Computed values

When migration of the Ag interstitial in zircon-type HfSiO₄ (1+ charge state) is calculated with RPA+ on r²SCAN's orbitals (remark: this method missed its lab check), the [0 0 1] migration barrier is 0.03 eV.

When migration of the B interstitial in AlB2-type VB₂ [#191] (path: the easiest) is calculated with r²SCAN on a learned potential's paths, the activation energy for migration is 0.16 eV.

When Ru migration by the interstitial mechanism in ZnSe [F-43m] (zinc-blende, charge +2) is calculated with DFT-HSE06 (remark: The program warned of excitonic_instability at the lowest form or on the highest hop, so an electronic state may not be the lowest; At the highest saddle the closed shell isn't the lowest electronic state; If the spin changes on the way, to 2 unpaired electrons, the barrier in r2SCAN in the smaller cell could be as low as 1.50 eV; If the spin changes on the way, to 4 unpaired electrons, the barrier in r2SCAN could be as low as 1.34 eV), the migration barrier for 3D percolation is 2.38 eV.

We ran DFT-r2SCAN on the F–vacancy pair moving on the O sublattice in polar orthorhombic HfO₂ (3+ charge state) (remark: The guest and the vacancy have formal charges of one sign, so they may repel, and be kept together only by the definition) and found that its [0 0 1] migration barrier is 0.61 eV, its peak energy of the highest guest-atom jump is 0.61 eV, its upper limit on E_mig for (0 1 0) in-plane diffusion is 0.88 eV and its upper limit on E_mig for 3D diffusion is 1.12 eV.

We ran RPA+ on r²SCAN's orbitals on the C–vacancy pair moving on the O sublattice in corundum Al₂O₃ (neutral charge state) (remark: this method missed its lab check) and found that its migration energy Em for 3D transport is 3.01 eV.

When F migration by the vacancy mechanism in SrTiO3 [I4/mcm] (tetragonal, on O's site, paired with a vacancy of O, charge +3) is calculated with DFT-HSE06 (remark: The guest and the vacancy have formal charges of one sign, so they may repel, and be kept together only by the definition), the migration barrier for 3D percolation is 0.47 eV and the peak energy of the highest guest-atom jump is 0.46 eV.

When migration of the Pd interstitial in rhombohedral AlLaO₃ (neutral charge state) is calculated with DFT-r2SCAN, the migration barrier for 3D percolation is 0.78 eV.

We ran r²SCAN+rVV10 on a learned potential's paths on vacancy-mediated Ba self-diffusion in Al₂SrBa₂P₄ [#12] (ion charge: 2, path: the easiest) and found that its activation energy for migration is 0.77 eV.

We ran DFT-HSE06 on Ag migration by the interstitial mechanism in GeO2 (α-quartz, charge +1) (remark: this method missed its lab check) and found that its [0 0 1] migration barrier is 0.15 eV.

We ran CCSD(T) embedded in RPA+ on F migration by the interstitial mechanism in TiO2 (rutile, charge +1) (remark: At the highest saddle the closed shell isn't the lowest electronic state; A doubles amplitude reaches 0.20, so one determinant may be a poor start; this method missed its lab check) and found that its [1 1̄ 0] migration barrier is 2.57 eV.

We ran RPA+ on r²SCAN's orbitals on migration of the Pd interstitial in GaN (neutral charge state) (remark: this method missed its lab check) and found that its migration energy barrier Em within the (0 0 1) plane is 0.61 eV.

We ran DFT-HSE06 on migration of the H interstitial in GaAs (1- charge state) and found that its migration energy Em for 3D transport is 0.98 eV.

When migration of the C interstitial in hexagonal BN (neutral charge state, unpaired electrons: 2) is calculated with DFT-r2SCAN, the 2D migration barrier in the (0 0 1) plane is 0.62 eV and the upper limit on E_mig for 3D diffusion is 2.44 eV.

We ran DFT-r2SCAN on the Si–vacancy pair moving on the Ga sublattice in β-Ga₂O₃ (2- charge state) (remark: r2SCAN's barrier changed by +0.40 eV from the smaller supercell to the larger, so it may not be converged in the cell's size) and found that its 2D migration barrier in the (1 0 0) plane is 3.12 eV, its peak energy of the highest guest-atom jump is 3.12 eV and its upper limit on E_mig for 3D diffusion is 3.33 eV.

When B migration by the interstitial mechanism in InP [F-43m] (zinc-blende, charge +1) is calculated with DFT-r2SCAN, the migration barrier for 3D percolation is 0.77 eV.

When migration of the Ti interstitial in 4H-SiC (2+ charge state, unpaired electrons: 2) is calculated with RPA+ on HSE06's orbitals (remark: this method missed its lab check), the migration energy barrier Em within the (0 0 1) plane is 3.27 eV.